Calculated properties

Compound  Symmetry  Case  Theory  Remark  Result
Al3FeTaZr  R3m  -  HSE06  -  E_f -0.4 eV/atom
InBi2AsTa4O16  P1  -  DD-r²SCANH  -  calculated electronic band gap 4.6 eV
CuSc3N2S2  P-4m2  on the lattice of CuIn3N2S2  r2SCAN  doubtful  lowest Γ-point phonon frequency excluding acoustic modes (imaginary reported as negative) 65.55 cm⁻¹
Hg2Cd3Se5  I-4m2  +2% [100] uniaxial strain, lateral dimensions fixed  MACE-MPA-0+D3(BJ) (machine-learned potential)  -  lowest Γ-point phonon frequency excluding acoustic modes (imaginary reported as negative) 15.59 cm⁻¹